{"compound": "tetragonal CoPtSi4 (101)", "space_group": "P4/mmm, no. 123", "system": "9.6 Å film", "method": "LDA", "near-Fermi-level density of states (DOS, window half-width ≈ 0.2 eV) [states/eV per atom]": 0.206}